Crystal & Space group & Case & Functional & Remark & Result \\
\hline
amorphous-phase Ga$_{2}$O$_{3}$ & - & Ga atom (bonded to 4 O; 3.37 Å from the defect) at an O vacancy with one H 2.3 Å away (charge -1; as H on metal; the missing O was bonded to 3 Ga; the metals nearest to the vacant site are Ga at 1.0 Å, Ga at 1.7 Å, Ga at 3.0 Å, Ga at 3.5 Å and Ga at 3.6 Å) & LAK on r2SCAN geometries & such values missed their lab check; a learned potential made the glass; metals trap two of the electrons; includes a lasting rearrangement of the glass; the sign means little, as η is near 1 & gallium-71 quadrupolar coupling C_Q -17.8 MHz \\
lutetium silicide LuSi & #63 & Lu_Si antisite paired with an Si interstitial, minimum-energy arrangement from the configurations searched & RPBE + dilute-defect thermodynamics with r2SCAN vibrations & not checked against measurements & log10 of the equilibrium defect site fraction (per lattice site) at 400 °C, on-stoichiometry -42.6; base-10 logarithm of the equilibrium number of defects per lattice site at 400 °C in off-stoichiometric material with 0.2 at.% excess lutetium -31.8; base-10 logarithm of the equilibrium number of defects per lattice site at 400 °C in off-stoichiometric material with 0.2 at.% excess silicon -49.5 \\
zinc-blende CdTe & - & cadmium-site osmium (Os$_{Cd}$), charge +2, atom: Te with 1 Os at 2.55 Å and 3 Cd at 2.99 Å, 2.6 Å from the defect & PBEsol ΔSCF on r2SCAN geometries & such values missed their lab check, which had only other elements; less sure, as charge may have moved towards the hole & Te 3d core-level shift relative to the perfect crystal 0.86 eV \\
C & Fd-3m & Be on C's site next to O on C's site, charge 0 & DFT-r2SCAN & such values missed their lab check; one k-point can split like atoms by about 0.3 eV & initial-state C 1s core-level binding energy shift relative to the pristine crystal, averaged over 2 atoms at 2.0 Å from the defect center (lower value of 2 inequivalent site types at that distance) -2.69 eV; average initial-state C 1s core-level shift (CLS, binding-energy scale) from pristine bulk for 3 atoms in the shell 2.0 Å from the defect center, higher in value of the shell's 2 environments 2.32 eV; initial-state C 1s BE shift vs. pristine bulk (one atom, 2.1 Å from defect center) -2.67 eV; mean initial-state C 1s binding energy shift of 2 atoms at 2.6 Å from the defect centre, relative to the pristine crystal 0.40 eV; initial-state C 1s core-level binding energy shift relative to the pristine crystal, averaged over 3 atoms at 3.2 Å from the defect center (lower value of 2 inequivalent site types at that distance) -0.57 eV; average initial-state C 1s core-level shift (CLS, binding-energy scale) from pristine bulk for 3 atoms in the shell 3.2 Å from the defect center, higher in value of the shell's 2 environments 0.59 eV \\
rutile SnO$_{2}$ & - & tin-site bismuth (Bi$_{Sn}$), M$_{tot}$ = 1 μ_B at q = 0, M$_{tot}$ = 0 μ_B at q = -1 & DD-r2SCAN & such values missed their lab check & vertical optical emission energy, conduction band to defect, charge 0 before capture 0.10 eV; Franck-Condon photoionization energy for electron release from charge -1 1.78 eV; vertical photoluminescence energy for hole capture at charge -1 2.21 eV; vertical optical transition energy for hole ionization at q = 0 3.89 eV \\
SiH$_{3}$CH$_{3}$* scission to SiH$_{2}$CH$_{3}$* + H* over Ni-terminated δ-phase Ni$_{2}$Si (100) (lattice axes b < a < c) carrying 2.9 preadsorbed PF$_{3}$ per nm² & - & A = 1.05 nm² & harmonic transition-state theory on optB88-vdW//rev-vdW-DF2 & the same calculation in rev-vdW-DF2 missed its lab check on clean surfaces' barriers; it may split as it lands; the layer rearranges into a higher form than its reference, and a lower one may exist & 200 °C forward rate constant, log10(k/s⁻¹) 10.5; 300 °C forward rate constant, log10(k/s⁻¹) 11.0; 400 °C forward rate constant, log10(k/s⁻¹) 11.4 \\
transition state of the gas-phase ligand exchange SiH2I2 + SiH2I2 → SiHI3 + SiH3I & - & singlet reaction channel & ωB97X-D3(BJ) & - & magnitude of ν$_{imag}$ 133 cm-1; Si-Si bond length, additional bond between the reaction partners 2.92 Å; Mayer bond order of the additional Si–Si bond between the two reactants 0.20; total Hirshfeld charge of the reactant 1 fragment 0.08 e \\
cubic Y$_{2}$O$_{3}$ & - & yttrium vacancy (V$_{Y}$), at the Y site with 6 O neighbors (average distance 2.28 Å), spin moment 3 μB in the +2 charge state and 2 μB in the +1 charge state & DD-r2SCAN & the spin is unsure; such values missed their lab check & photoluminescence linewidth at 0 K for recombination of a conduction-band electron with the defect in charge state +2 0.57 eV \\
cubic La$_{2}$O$_{3}$ & #206 & oxygen-site boron (B$_{O}$) & DFT-HSE06 & an unsure finite-size correction & ZPL energy for hole capture by the +4 charge state 2.54 eV; E$_{rel}$ (h⁺ capture at q = +4) 0.72 eV; mean phonon energy E$_{ph}$ for capture of a hole by the +4 charge state 50 meV; lower bound on the Huang–Rhys factor S for hole capture in charge state +4 14.5; classical activation barrier to radiationless hole capture at a centre of charge +4 1.16 eV; free-to-bound emission peak (radiative hole capture, initial q = +4) 1.83 eV \\
non-crystalline In-Zn oxide of metal composition In:Zn = 1:1 & - & O atom (bonded to 3 In and 1 Zn; 2.92 Å from the defect) at an O vacancy holding one H (charge +1; as H on metal; the missing O was bonded to 2 In and 2 Zn; nearest metals Zn at 1.9 Å, In at 2.1 Å, In at 2.2 Å, Zn at 2.3 Å and Zn at 3.0 Å) & DFT-r2SCAN & such values missed their lab check; a learned potential made the glass & ¹⁷O quadrupole coupling C_Q (eQV_zz/h) -1.86 MHz; EFG tensor asymmetry 0.42 \\
titanium nitride TiN & #225 & antimony diffusion by exchange with a vacancy, substitutional on the Ti site, paired with V_Ti & optB86b-vdW on r2SCAN geometries & not checked against measurements & solute–vacancy binding energy (positive = attractive) 0.38 eV \\
attack of two HF molecules in water that cleaves the Sn–O bond of Sn(OH)$_{3}$-OSn(OH)$_{3}$ (a molecular model of SnO$_{2}$) & - & reactants plus 3 explicit H2O, preformed etchant complex conc. 1 M, incoming group attaches to the metal first & PBE0-D3(BJ)/SMD//B3LYP-D4 & this method missed its lab check; includes the metal's uptake of water; the metal may hold too few waters; forms with a further bridge, which can be much lower, were left out & ΔG‡ of TS2 (Sn–F bond making with H transfer, 25 °C) measured from the separated reactants -81.8 kJ mol⁻¹ \\
Au adatom on free-standing monolayer WSi$_{2}$N$_{4}$ & - & - & DFT-HSE06 & such values missed their lab check & donor level (1+/0) above E$_{v}$ -0.16 eV; donor level (1+/0) below E$_{c}$ 2.80 eV; ε(+1/0) vs. vacuum -5.64 eV; acceptor level (0/1−) above E$_{v}$ 1.29 eV; acceptor level (0/1−) below E$_{c}$ 1.35 eV; ε(0/-1) vs. vacuum -4.19 eV \\
alpha-Al$_{2}$O$_{3}$ & #167 & aluminum-site platinum (Pt$_{Al}$), 1×10²⁰ cm⁻³ defects in the -3 charge state, Pt displaced from the lattice site on relaxation, without phonon–carrier scattering & PBEsol (partly with r2SCAN force constants) + T-matrix and Boltzmann transport & the same calculation in r2SCAN missed its lab check on dopants that give free carriers & mode-averaged phonon scattering rate at 2 THz due solely to defect-induced mass disorder 6.1 ns⁻¹; mode-averaged phonon scattering rate at 3 THz due solely to defect-induced mass disorder 130 ns⁻¹; mode-averaged phonon scattering rate at 4 THz due solely to defect-induced mass disorder 470 ns⁻¹; mode-averaged phonon scattering rate at 6 THz due solely to defect-induced mass disorder 73 ns⁻¹; mode-averaged phonon scattering rate at 8 THz due solely to defect-induced mass disorder 66 ns⁻¹; mode-averaged phonon scattering rate at 12 THz due solely to defect-induced mass disorder 39 ns⁻¹ \\
a-SiO$_{2}$ (4.1 OH/nm²) & - & band of the Hf-O stretch of OH bonded to Hf (mixed with the motion of the slab's own bonds; the lower in wavenumber of 2 such; one mode per cell) at the reacting site after the step O-H* + O-Hf(OH)3* → (O)2Hf(OH)2* + H2O (earlier: HfCl4 binds at O-H and loses Cl as HCl, then H2O replaces the grafted group's Cl with OH, releasing HCl (three times)), simulation cell of 1.5 nm² & r2SCAN+rVV10 & one small patch, and a learned potential made the glass; the product may have lower forms & ⟨d⟩ of the stretching bonds 1.978 Å; Cartesian interatomic force constant along the bond 17.4 eV/Å² \\
non-crystalline In-Zn oxide of metal composition In:Zn = 1:3 & - & O atom (bonded to 2 In and 1 Zn; 3.68 Å from the defect) at interstitial H (charge -1; as a hydroxyl; nearest metals Zn at 2.3 Å, Zn at 2.5 Å, Zn at 2.7 Å, In at 2.7 Å and In at 2.7 Å) & LAK on r2SCAN geometries & such values missed their lab check; a learned potential made the glass; it may ionize in a larger cell; metals trap two of the electrons, and in HSE06 such forms are almost never as stable as charge +1 & ¹⁷O quadrupole coupling C_Q (eQV_zz/h) 3.63 MHz \\
gas-phase dissociation AlMe2(CH2tBu) → AlMe(CH2tBu) + CH3 & - & - & CCSD(T)//ωB97X-D3(BJ) & not checked against measurements & bond dissociation energy D_0 3.52 eV \\
non-polar Pbcn phase of Hf$_{0.5}$Zr$_{0.5}$O$_{2}$ & - & coherent with the (101) plane of the polar phase at +2% biaxial strain, in its own most stable orientation, one SQS supercell (Hf$_{16}$Zr$_{16}$O$_{64}$) & r2SCAN+rVV10 & - & cell volume normalized per cation site 35.91 Å3; mean biaxial stress (tension positive) -2.6 GPa \\
non-crystalline In-Zn oxide of metal composition In:Zn = 1:5 & - & O atom (bonded to 1 In and 3 Zn; 2.88 Å from the defect) at interstitial H (charge -1; as a hydroxyl; nearest metals Zn at 2.3 Å, Zn at 2.5 Å, Zn at 2.5 Å, Zn at 2.5 Å and In at 2.8 Å) & DFT-r2SCAN & not checked against measurements; a learned potential made the glass; it may ionize in a larger cell; metals trap two of the electrons, and in HSE06 such forms are almost never as stable as charge +1; includes a lasting rearrangement of the glass; without the cell's charged background, about 0.2 eV higher per unit of positive charge; with the core hole its sign may differ & initial-state ΔBE(O 1s) vs. the O mean in the defect-free film -0.39 eV; initial-state O 1s core-level binding energy shift relative to the same atom in the defect-free structure -0.62 eV \\
the reaction Ru(CH2CHCH2)2(cod)* + O* → Ru(cyclo[CCH2CH2CHCHCH2CH2CH])(CH2CHCH2)2* + OH* on Ru(0001) precovered with 7.5 O per nm² & - & 1.59 nm² cell, cod: 1,5-cyclooctadiene & optB88-vdW//rev-vdW-DF2 & the same calculation in rev-vdW-DF2 missed its lab check on clean surfaces' barriers; the barrier may be too high, as the path starts above the reactants' lowest state & barrier height from the separately adsorbed reactants 2.04 eV \\
silicon-rich hydrogenated amorphous silicon nitride (SiN:H) with 13% H (modelled as Si52N56H16) & - & reaction Si-N + HBr → Si-Br + H-N of one molecule with one Si-N bond, at one 1.78 Å bond picked for a low transition state, with the attacked Si bonded to 3 N and 1 Si, and the leaving N to 3 Si at angles of 103° and 113° to the bond, in the product & r2SCAN+rVV10 & the glass is a bond-switching model; the attacked bond doesn't fully break & net atomic charge on the attacked Si (Bader) 2.58 e; net Bader charge on the departing N -2.04 e; Bader effective charge of the Br atom originating from the molecule -0.67 e; Bader effective charge of the H atom that undergoes transfer 0.46 e \\
a free-standing (10-10) film of 6 cation layers cut from wurtzite (P63mc) ZnO & - & 2×1 cell, bare, doped with 1 Ca for Zn per 34 Å² cell, dopants in the second cation layer & PBEsol on r2SCAN+rVV10 geometries & the same calculation in r2SCAN+rVV10 missed its lab check & E$_{seg}$ of Ca from mid-film, negative = favorable 0.009 eV per Ca \\
initially bare Si(111)-(2×2) adatom–rest-atom surface after adsorption of 2.0 HF per nm² & - & cell area 1.53 nm² & r2SCAN+rVV10 & a rebuilt layer, which a real surface needn't reach; from a provisional projection & ⟨ICOHP⟩ of H–Si bonds, added H bound to 1 Si -5.96 eV; ICOBI_avg (H–Si) for added H with 1 H–Si bonds 0.94 \\
interstitial carbon near the 4H-SiC(1$\bar{1}$00)/SiO$_{2}$ interface & - & 0.6 Å inward from interface 2 in amorphous SiO$_{2}$, bonded to 1 O + 1 Si at q = +2 and to 3 Si at q = -2 & TASK & one site in one model; one charge is only metastable; the same calculation in HSE06 missed its lab check & defect level (+2/+1) above E$_{V}$ of 4H-SiC -0.62 eV \\